Q: What does PW6B95-D3(BJ)//ωB97X-D3(BJ) give for the encounter complex for gas-phase conversion of MoCl4 and SiH(CH3)3 into MoHCl3 and SiCl(CH3)3 by ligand exchange (triplet) (remark: not checked against measurements)?
A: The ΔH_298 with respect to the isolated reactants is -41.5 kJ/mol.

Q: What does rev-vdW-DF2 give for Al(CH3)F2(ads) on W(110) (remark: some starts fell apart, so it may be short-lived)?
A: The shortest Al–W bond length between adsorbate and surface is 2.76 Å, the shortest F–W bond length between adsorbate and surface is 2.21 Å, the intramolecular Al–C bond length of the adsorbed species is 1.95 Å, the intramolecular C–H bond length of the adsorbed species is 1.10 Å and the intramolecular Al–F bond length of the adsorbed species is 1.79 Å.

Task: estimate the r2SCAN result for ε-Au3In (r2SCAN structure, axes a < c < b).
Answer: average carrier speed at the Fermi level 13.3 ×10⁵ m/s

Q: What does r2SCAN give for a Zn atom (bonded to 4 O; 3.03 Å from the defect) at an O vacancy holding two H (charge +2; as one H on metal and a hydroxyl; the missing O was bonded to 1 In and 3 Zn; nearest metals Zn at 1.9 Å, Zn at 1.9 Å, In at 2.4 Å, Zn at 2.5 Å and Zn at 3.0 Å) in amorphous oxide of In and Zn in the atomic ratio 1:3 (remark: such values missed their lab check; a learned potential made the glass)?
A: The ⁶⁷Zn C_Q is 8.3 MHz and the η_Q is 0.70.

Task: estimate the r2SCAN with HSE06 band edges result for Si incorporated on the O sublattice in ferroelectric LiNbO3 (R3c) (remark: an unsure finite-size correction; the host's gap is unsure).
Answer: E(4+/6+) - E_VBM 3.88 eV and E_CBM - E(4+/6+) 1.16 eV

Q: What does r2SCAN+rVV10 give for the reaction Si-O + HCl → Si-Cl + H-O of one molecule with one Si-O bond in Si30C10O55H30 model of organosilicate glass (SiCOH) with a methyl-to-silicon ratio of 1:3 (at one 1.62 Å bond picked as typical, with the attacked Si bonded to 4 O, and the leaving O to 2 Si at an angle of 137° to the bond, with the molecule beside it, before it reacts) (remark: the glass is a bond-switching model)?
A: The q_Bader(attacked Si) is 3.27 e, the Bader effective charge of the departing O atom is -1.64 e, the AIM charge on the chlorine atom from the reactant molecule is -0.38 e and the atoms-in-molecules (AIM) net charge of the transferred hydrogen is 0.36 e.

Task: estimate the harmonic transition-state theory on r2SCAN+rVV10//rev-vdW-DF2 result for Ta(NH3)F4* → TaF4* + NH3* on the N-terminated ε-TaN(10-11) surface (remark: the same calculation in rev-vdW-DF2 missed its lab check on barriers; the barrier may be too low, as DFT didn't follow the whole path).
Answer: log₁₀ of the forward rate constant k_f (s⁻¹) at 200 °C 4.9, log₁₀ of the forward rate constant k_f (s⁻¹) at 300 °C 6.2, log₁₀ of the forward rate constant k_f (s⁻¹) at 400 °C 7.1 and log10 k_b (s⁻¹ per site, unit coverages) at 300 °C 1.0

Q: What does ωB97M-V//ωB97X-D3(BJ) give for gaseous TaEt (name: ethyltantalum)?
A: The spin multiplicity of the ground state is 3.

Q: What does rev-vdW-DF2 give for SiCH3* dissociation to CH3* + Si* on Ni-terminated δ-Ni2Si(100) (cell axes ordered b < a < c) (remark: not checked against measurements; the surface itself rearranges)?
A: The reaction energy relative to isolated adsorbed species, without coadsorbate interactions is 0.39 eV.

Task: estimate the r2SCAN-D4//ωB97X-D3(BJ) result for gas-phase MgI homolysis to Mg and I (remark: not checked against measurements).
Answer: 0 K bond dissociation energy 2.23 eV

Task: estimate the RPBE-D3//r2SCAN+rVV10 result for F2 on β-Si3N4(0001) with surface coverages of 6.0 NH2/nm² and 6.0 NH/nm² (coverage 0.67 per nm², reacted: split into NH2F (with NH2 from the surface, unbound) and F (on Si), 1 F-F bond opened) (remark: not checked against measurements).
Answer: reactive adsorption energy from the gas (negative if exothermic) -3.87 eV

Q: What does PBEsol give for Bi7Cu4S12 (C2/m) (r2SCAN structure, axes b < c < a)?
A: The ρλ product (constant mean free path, from the direction-averaged conductivity) is 72.9 ×10⁻¹⁶ Ω m².

Task: estimate the dielectric-dependent r2SCAN hybrid on r2SCAN geometries result for a vacant Si site at the perfect dislocation with a 60° angle between line and Burgers vector in Si (Fd-3m) (Burgers vector 1/2⟨110⟩, line along ⟨110⟩, glide plane (111), core structure: glide set, with a 5/7 ring and its core atoms paired along the line, one defect per 15.4 Å of line) (remark: the same calculation in r2SCAN missed its lab check).
Answer: defect–dislocation binding energy for q = 0, positive for attraction 3.59 eV

Q: What does scalar-relativistic r2SCAN give for the Al + Ni system (two neutral atoms in free space) (lowest electronic state found, relative to the separate atoms) (remark: not checked against measurements)?
A: The interatomic potential at 1.8 Å is -1.330 eV and the interatomic potential at 2 Å is -2.020 eV.

Q: What does r2SCAN + harmonic transition-state theory give for an unsaturated bond on a C atom bonded to three Si atoms, close to the interface of SiO2 on the polar faces of 4H-SiC, model 3 (0.8 Å into the 4H-SiC from interface 2, the C face, (000-1), of 4H-SiC against SiO2, total charge 0, reaction: C• + H2 → C-H + H) (remark: one path at one site in one model; only H's modes are counted; no tunnelling; the same calculation in HSE06 missed its lab check)?
A: The k_H/k_D for the forward reaction at 125 °C is 4.1, the k_H/k_D for the forward reaction at 400 °C is 2.8, the ratio of reverse rate constants for H and D, k_r(H)/k_r(D), at 125 °C is 2.5 and the ratio of reverse rate constants for H and D, k_r(H)/k_r(D), at 400 °C is 2.0.

Task: estimate the LC-ωPBE-D3(BJ)/SMD//B3LYP-D4 with no outer waters result for the aqueous conversion of [Cd(NH2OH)2(H2O)5]²⁺ (distorted pentagonal bipyramidal, singlet, ligand bound by 1 O on N and 1 amine N, protonated at O on N and amine N) to [Cd(NH2OH)2(H2O)3]²⁺ (trigonal bipyramidal, singlet, ligand bound by 2 amine N, protonated at O on N ×2) (balanced by liquid water; ligand, in any protonation state: hydroxylamine) (remark: not checked against measurements).
Answer: standard-state Gibbs free energy change (25 °C) -9.3 kJ/mol